First-principles data

LDA predicts that orthorhombic Lu2In3Zn3 (Pmm2) (remark: doubtful) has a density of states within about 0.2 eV of the Fermi level of 0.423 states/eV per atom. PBEsol gives hexagonal Mg2WB6 (P6/mmm) (under biaxial strain of +2% in the (0001) plane, other dimensions fixed) a density of states within about 0.2 eV of the Fermi level of 0.262 states/eV per atom and a mean in-plane stress, positive in tension of 11.38 GPa. PBE predicts that trigonal WMoN2 (P3m1) (biaxial ε∥ = -3%, (0001) plane) has a density of states within about 0.2 eV of the Fermi level of 0.354 states/eV per atom, an energy relative to the unstrained cell of 45.80 meV/atom and a mean in-plane stress, positive in tension of -25.12 GPa. r2SCAN gives rhombohedral Nb4WC5 (R-3m) (keeping the Zr4WC5 lattice) a density of states within about 0.2 eV of the Fermi level of 0.492 states/eV per atom. r2SCAN gives cubic KZn2Ga (F-43m) a density of states within about 0.2 eV of the Fermi level of 0.407 states/eV per atom and a mean Fermi velocity of 8.172 10⁵ m/s. PBE predicts that TaSi4C5 (Cm) has a density of states within about 0.2 eV of the Fermi level of 0.311 states/eV per atom. PBE predicts that orthorhombic SrNbNi2Ga2 (Imm2) (0.5 GPa) has a density of states within about 0.2 eV of the Fermi level of 0.688 states/eV per atom. PBEsol predicts that monoclinic Sc2TaVAl2As2 (Pm) (1.5 GPa) has a density of states within about 0.2 eV of the Fermi level of 0.355 states/eV per atom. WC gives monoclinic Ni2Cu5 (C2/m) (biaxial ε∥ = -3%, (001) plane) a density of states within about 0.2 eV of the Fermi level of 0.591 states/eV per atom. PBE+D3(BJ) predicts that monoclinic Ga4S3Te3 (Cm) (keeping the In4S3Te3 lattice) (remark: doubtful) has a density of states within about 0.2 eV of the Fermi level of 0.054 states/eV per atom. PBEsol predicts that tetragonal PbCdSTe (P4/mmm) (1 GPa) has a density of states within about 0.2 eV of the Fermi level of 0.145 states/eV per atom. PBE+D2 gives hexagonal Cu2SSe (P-6m2) (4 GPa) a density of states within about 0.2 eV of the Fermi level of 0.647 states/eV per atom and a mean Fermi velocity of 4.817 10⁵ m/s. PBEsol gives tetragonal CrWN2 (P4/mmm) a density of states within about 0.2 eV of the Fermi level of 0.642 states/eV per atom, a mean Fermi velocity of 4.528 10⁵ m/s, a spin polarisation near the Fermi level of 7.24 % and a largest spin moment on one atom of 2.278 μB. PBEsol predicts that Co2PtPd5 (P4/mmm) has a density of states within about 0.2 eV of the Fermi level of 1.504 states/eV per atom, a spin polarisation near the Fermi level of -59.75 % and a largest spin moment on one atom of 1.996 μB. LDA predicts that B2 TiRu (Pm-3m) (at 3 GPa) has a density of states within about 0.2 eV of the Fermi level of 0.259 states/eV per atom and a mean Fermi velocity of 7.614 10⁵ m/s. PBEsol gives BaAl2NbO6 (R32) a density of states within about 0.2 eV of the Fermi level of 0.522 states/eV per atom. PBEsol gives WMoO6 (P4/mmm) (at 8 GPa) (remark: doubtful) a density of states within about 0.2 eV of the Fermi level of 0.075 states/eV per atom. PBEsol gives monoclinic TaSi3C2Ge2 (Pm) ([100] axis strained uniaxially by +0.8%) a density of states within about 0.2 eV of the Fermi level of 0.183 states/eV per atom. LDA predicts that tetragonal WCo3PtPd3 (P-4m2) has a density of states within about 0.2 eV of the Fermi level of 0.910 states/eV per atom, a spin polarisation near the Fermi level of -48.25 % and a largest spin moment on one atom of 1.046 μB. PBEsol predicts that Ge7Sn3 (Imm2) (remark: doubtful) has a density of states within about 0.2 eV of the Fermi level of 0.047 states/eV per atom. PBE predicts that ScSr2VO6 (P4/mmm) has a density of states within about 0.2 eV of the Fermi level of 0.120 states/eV per atom. r2SCAN predicts that hexagonal ZrScInC (P-6m2) (biaxial ε∥ = -3%, (10-10) plane) has a density of states within about 0.2 eV of the Fermi level of 0.533 states/eV per atom and a mean in-plane stress, positive in tension of -8.011 GPa. LDA gives ZrTi3Si4 (Pm) a density of states within about 0.2 eV of the Fermi level of 0.325 states/eV per atom. r2SCAN predicts that L12 Ni3Pt (Pm-3m) has a density of states within about 0.2 eV of the Fermi level of 1.249 states/eV per atom, a spin polarisation near the Fermi level of -76.82 % and a largest spin moment on one atom of 0.826 μB.